Simulation summary

DFT-PBEsol gives Ge2SiSn2 in R3m, No. 160 (at a pressure of 4 GPa) a density of states within about 0.2 eV of the Fermi level of 0.132 states/eV per atom.
BLYP gives CdO6PtSn2 in Cmmm, No. 65 (uniaxially strained by +1.5% along [001]) a density of states within about 0.2 eV of the Fermi level of 0.109 states/eV per atom, an energy relative to the unstrained cell of 1.651 meV/atom and a uniaxial stress, positive in tension of 2.563 GPa.
DFT-HSE06 predicts that Al8Cu3Ni in Pm-3m, No. 221 has a volume of 16 Å³ per atom.
PBEsol+DMFT predicts that BaLaRh2Ge2 in P4mm has a largest lasting moment of a d shell in the paramagnet of 0.040 μB, a largest instantaneous moment of a d shell of 1.195 μB and a mass enhancement of the quasiparticles of 1.030.
SevenNet-0 (machine-learned potential) gives InGeSbTe3 in P3m1 a formation energy of -0.2 eV per atom.
r²SCAN+D3(BJ) predicts that As3F4O4P in P1, No. 1 has a static dielectric constant of 5.
optB86b-vdW predicts that As2Ga5N2Sb in R3m, No. 160 (remark: doubtful: it includes the strain energy of another functional's geometry) has a formation energy of 0.0 eV per atom.
DFT-r2SCAN gives CaSeTe3Zn3 in R3m, No. 160 a volume of 30 Å³ per atom.